When ErNa3Cl6 in P-31c, #163 (element: Na, temperature: 600, vacancies: 2) is calculated with PET-OMat corrected by r2SCAN+rVV10, by classical dynamics, the log10 of Na's tracer diffusion coefficient (or its upper limit) at 600 K with 2% of its sites empty, in dynamics under a potential corrected by DFT is -6.35 cm²/s, the log ionic conductivity of Na (or its upper limit) at 600 K with 2% of its sites empty is -1.60 log₁₀ of S/cm and the activation energy of Na's diffusion with 2% of its sites empty, in dynamics under a potential corrected by DFT is 0.53 eV.